First-principles data

When a shorted capacitor of tetragonal (P4mm) PbTiO3 (001) between Ru(0001) electrodes (11 cation planes thick, ending in TiO2, hcp Ru strained to fit the film, abrupt single-domain model, at the interface that the polarization points toward) is calculated with r²SCAN+rVV10 (remark: not checked against measurements), the N<sub>contacts</sub>/A for O(film)–Ru(electrode) is 8.0 per nm², the shortest distance from a film oxygen atom to an electrode ruthenium atom is 2.16 Å, the average O(film)–Ru(electrode) contact distance is 2.24 Å, the N<sub>contacts</sub>/A for Ti(film)–Ru(electrode) is 29.2 per nm², the shortest distance from a film titanium atom to an electrode ruthenium atom is 2.40 Å and the average Ti(film)–Ru(electrode) contact distance is 2.99 Å.
When a shorted capacitor of polar (Pca21) Hf0.5Zr0.5O2 (111) between Ru(0001) electrodes (6 cation planes thick, ordered alloy, hcp Ru strained to fit the film, abrupt single-domain model, polarization counted from cubic fluorite, with Al in place of the metal of the electrode's first plane at its top interface, polarized toward the top interface, at the interface that the polarization points away from) is calculated with r²SCAN+rVV10 (remark: not checked against measurements), the N<sub>contacts</sub>/A for O(film)–Ru(electrode) is 11.0 per nm², the shortest distance from a film oxygen atom to an electrode ruthenium atom is 1.99 Å, the average O(film)–Ru(electrode) contact distance is 2.19 Å, the N<sub>contacts</sub>/A for Zr(film)–Ru(electrode) is 17.7 per nm², the shortest distance from a film zirconium atom to an electrode ruthenium atom is 2.93 Å and the average Zr(film)–Ru(electrode) contact distance is 3.42 Å.
When a wurtzite Zn<sub>0.67</sub>Mg<sub>0.33</sub>O(0001) capacitor with Ru(0001) electrodes under short-circuit boundary conditions (8 cation planes thick, ordered alloy with zigzag chains of the rarer cation, hcp Ru strained to fit the film, abrupt single-domain model, at the interface that the polarization points away from) is calculated with r²SCAN+rVV10 (remark: not checked against measurements), the N<sub>contacts</sub>/A for O(film)–Ru(electrode) is 12.2 per nm², the shortest distance from a film oxygen atom to an electrode ruthenium atom is 2.12 Å, the average O(film)–Ru(electrode) contact distance is 2.29 Å, the N<sub>contacts</sub>/A for Zn(film)–Ru(electrode) is 11.0 per nm², the shortest distance from a film zinc atom to an electrode ruthenium atom is 2.77 Å and the average Zn(film)–Ru(electrode) contact distance is 2.99 Å.